DFT results

[optB88-vdW//rev-vdW-DF2] reaction Cu(hfac)(vtms)(g) + 7/6 [AlH(CH3)2]3(g) → CuAl2(s) + Al(hfac)(CH3)2(g) + 1/2 Al(CH3)3(g) + vtms(g) + 7/2 CH4(g), hfac: hexafluoroacetylacetonate, vtms: vinyltrimethylsilane, SiC5H12 (remark: this method missed its lab check, putting depositions too far uphill): reaction energy without zero-point or thermal corrections = -2.89 eV, reaction free energy at 200 °C with each gas at 1 bar = -4.99 eV, reaction free energy at 300 °C with each gas at 1 bar = -5.45 eV, reaction free energy at 400 °C with each gas at 1 bar = -5.90 eV
[harmonic transition-state theory on rev-vdW-DF2] the reaction SiH2Cl2* → SiH2Cl* + Cl* on Co/Si-terminated CoSi(100) precovered with 3.4 CH2CHCH2 per nm², 1.17 nm² cell (remark: this method missed its lab check on clean surfaces' barriers; the layer rearranges into a higher form than its reference, and a lower one may exist; an adsorbed state may be short-lived; it may split as it lands; the saddle has no imaginary mode on a rigid slab): log10(kf/s⁻¹) at 200 °C = 8.0, log10(kf/s⁻¹) at 300 °C = 8.8, log10(kf/s⁻¹) at 400 °C = 9.4
[PBE0-D3(BJ)/SMD//B3LYP-D4] attack by H2PO4⁻(aq) on the SiON model cluster Si(NH2)3-OSiH3 with rupture of the Si–O bond, with 3 extra explicit water molecules and 1 M etchant, via an associative route (remark: this method missed its lab check): relative Gibbs energy of TS4 (Si-O bond forming, 25 °C, separated reactants = 0) = 21.2 kJ/mol, G(INT4, adduct) − G(separated reactants) at 25 °C = -75.3 kJ/mol, Gibbs energy change from the isolated reactants to the fifth transition state (H transfer) at 25 °C = -5.1 kJ/mol, Gibbs free energy of the fifth intermediate (adduct) relative to the separated reactants at 25 °C = -31.7 kJ/mol, Gibbs energy of the sixth transition state relative to the separated reactants (Si-O breaks and H transfer, 25 °C) = 18.4 kJ/mol, Gibbs free energy of the product complex relative to the separated reactants at 25 °C = -44.2 kJ/mol
[ωB97M(2) with measured sublimation enthalpies] reaction Ni(Me-amd)2(g) + 15/2 O2(g) → Ni(s) + 4 CO2(g) + 4 HCN(g) + 7 H2O(g), Me-amd: N,N'-dimethylacetamidinate (remark: the same calculation in ωB97M-V missed its lab check): reaction enthalpy at 298 K = -28.42 eV
[GGA-PBEsol] Q³ α-cristobalite SiO2(101) surface (4.9 SiOH nm⁻²), band of the bend of OH bonded to Si (one mode per cell) at the reacting site before the step Hf-O-H* + InMe3 → Hf-O-InMe2* + CH4 (earlier: HfCl4 binds at O-H and loses Cl as HCl, then H2O replaces the grafted group's Cl with OH, releasing HCl (three times)), cell area 1.6 nm² (remark: not checked against measurements): IR band intensity per simulation cell (electric field along the surface normal) = 21 km/mol
[LAK on r2SCAN geometries] a-InGaZnO (In:Ga:Zn = 1:1:4), Ga atom (bonded to 4 O; 3.27 Å from the defect) at an O vacancy holding one H (charge -1; as H on metal; the missing O was bonded to 1 In, 1 Ga and 2 Zn; nearest metals Ga at 1.9 Å, Zn at 2.1 Å, In at 2.4 Å, Zn at 2.6 Å and In at 3.3 Å) (remark: such values missed their lab check; a learned potential made the glass; it may ionize in a larger cell; metals trap two of the electrons, and in HSE06 such forms are almost never as stable as charge +1): ⁷¹Ga NMR quadrupolar coupling parameter C_Q = -13.6 MHz
[LAK on r2SCAN geometries] GaAlAs2 (P-4m2) with Mg on 12.5% of the Ga sites (1.4×10²¹ cm⁻³), ordered alloy, periodic array of neutral dopants, at the undoped r2SCAN lattice, no spin-orbit coupling (remark: not checked against measurements): band velocity at the Fermi surface normalized to the undoped band's (corrected for the dopant array's band folding) = 0.91, spectral weight of the unfolded band at the Fermi surface = 83 %, Mg character of the band at the Fermi surface = 1.4 %, replaced-atom character of the undoped band at the Fermi surface = 2.0 %
[LAK on r2SCAN geometries] a-InGaZnO (In:Ga:Zn = 1:4:1), Zn atom (bonded to 4 O at 1.94 to 2.01 Å), pristine, quenched model 8 (remark: such values missed their lab check; a learned potential made the glass): zinc-67 quadrupolar coupling C_Q = 14.8 MHz
[r²SCAN] additional Br atom in a-Ru50Ta50, in one cell, at the highest saddle of the easiest endless path, with nearby atoms Ru 2.36, Ru 2.42, Ta 2.54, Ta 2.54, Ta 2.61, Ta 2.64 Å away, without zero-point energy (remark: not checked against measurements; for H in metallic glasses such barriers are mostly above the measured ones; a learned potential made the glass): Ea for permeation from Br2(g) per atom = 4.52 eV
[r²SCAN] amorphous In-Zn oxide (In:Zn = 1:5), Zn atom (bonded to 4 O; 3.33 Å from the defect) at an O vacancy (charge 0; the missing O was bonded to 2 In and 2 Zn; nearest metals In at 1.5 Å, Zn at 2.0 Å, In at 2.5 Å, Zn at 2.5 Å and Zn at 3.3 Å) (remark: not checked against measurements; a learned potential made the glass; includes a lasting rearrangement of the glass; with the core hole its sign may differ): Zn 1s binding energy shift without final-state effects, relative to the Zn average in the defect-free film = 0.05 eV, Zn 1s binding energy shift without final-state effects, relative to the same atom in the absence of the defect = 0.54 eV
[r²SCAN] alpha-Al2O3, point defect C(O), net magnetization 0 μB (q = +2), 1 μB (q = +1) (remark: it has rearranged away from the named sites; a lower electronic state was found; one charge is never the lowest (negative U); such values missed their lab check): E(q = +2, Req of q = +1) − E(q = +2, Req of q = +2) = 1.96 eV, SHR in charge state +2, from the geometry of charge state +1 = 29, effective mode energy in charge state +2, one-dimensional +2/+1 configuration coordinate = 62 meV, E(q = +1, Req of q = +2) − E(q = +1, Req of q = +1) = 4.29 eV, SHR in charge state +1, from the geometry of charge state +2 = 77, effective mode energy in charge state +1, one-dimensional +2/+1 configuration coordinate = 53 meV
[rev-vdW-DF2//r2SCAN+rVV10] α-PdCl2(110), reaction Pd* + 2 Cl* + 2 NMe3(g) → Pd vacancy + PdCl2(NMe3)2(g) at a top Pd atom (originally bonded to 4 Cl), 1.55 nm² cell (remark: not checked against measurements): net reaction energy per atom removed = 1.20 eV
[r2SCAN+rVV10] GaAlSb2 in P-4m2, No. 115, point defect Cu(Al), alloy with an ordered atomic arrangement (remark: this charge state isn't settled): QTAIM charge of the Cu atom with the defect in the 0 charge state = -0.01 e
[r2SCAN ΔSCF] rutile GeO2, point defect Ir(Ge), charge -1, atom: O with 2 Ge at 1.84 to 1.85 Å and 1 Ir at 2.01 Å, 2.0 Å from the defect (remark: such values missed their lab check): O 1s core-level shift relative to the perfect crystal = -0.68 eV, initial-state contribution to the O 1s core-level shift relative to the perfect crystal = -0.63 eV, core-hole screening component of the oxygen 1s XPS chemical shift vs. the defect-free crystal = -0.05 eV
[ωB97M-V//r2SCAN+rVV10] AlF3 in amorphous form, ligand transfer F* + SiHCl(CH3)2 → Cl* + SiHF(CH3)2, which hands Cl to a top Al atom (originally bonded to 5 F), 1.39 nm² surface cell (remark: not checked against measurements; one site of one small amorphous model): ΔE of the deepest bound state found vs. the separated reactants = -1.56 eV, energy of the separated products relative to the most strongly bound state found = 1.48 eV
[ωB97M-V/SMD//B3LYP-D4] aqueous Si-O scission with the H3PO4/H3O⁺ pair as the etchant (SiF3-OSiH3 cluster for SiO2), 3 extra explicit H2O, [preassociated etchant] = 1 M, associative mechanism (remark: this method missed its lab check): Gibbs free energy of the reactant complex relative to the separated reactants at 25 °C = 31.4 kJ/mol, ΔG of TS1 for Si-O bond formation at 25 °C with respect to the separate reactants = 41.4 kJ/mol, Gibbs free energy of the first intermediate (adduct) relative to the separated reactants at 25 °C = 23.3 kJ/mol, relative Gibbs energy of TS2 (hydrogen transfer, 25 °C, separated reactants as zero) = 46.5 kJ/mol, free energy of intermediate 2 (an adduct) with respect to the isolated reactants at 25 °C = 44.3 kJ/mol, Gibbs free energy of the product complex relative to the separated reactants at 25 °C = 34.2 kJ/mol